{"compound": "α-cristobalite SiO2(101) surface with 4.9 single silanol groups per nm²", "system": "band of the Si-O stretch of O bonded to Mo and Si (mixed with the Mo-O stretch of O bonded to Mo and Si; one mode per cell) at the reacting site after the step O-MoCl4* + H2O → O-MoCl3(OH)* + HCl (earlier: MoCl5 binds at O-H and loses Cl as HCl), 1.6 nm² cell", "method": "r2SCAN+rVV10", "remark": "not checked against measurements; the product may have lower forms", "absolute IR intensity A per cell (E-field perpendicular to the surface) [km/mol]": 340}